SiO₂ (space group Imma), -0.8% biaxial strain in the (100) plane
functional: Tersoff (force field)
lowest zone-center optical phonon frequency (negative if imaginary): -203.3 cm⁻¹

B₃P₂As (space group I4̄m2)
functional: DFT (r2SCAN)
lowest zone-center optical phonon frequency (negative if imaginary): 220.8 cm⁻¹

Zn₂SeTe (space group P4̄m2), +2% uniaxial strain along [110], other dimensions held
functional: DFT (PBE)
lowest zone-center optical phonon frequency (negative if imaginary): 53.55 cm⁻¹

Zr₂Tl₃Al₃ (space group P4̄m2)
functional: PET-OMAD-S (machine-learned potential)
lowest zone-center optical phonon frequency (negative if imaginary): 61.52 cm⁻¹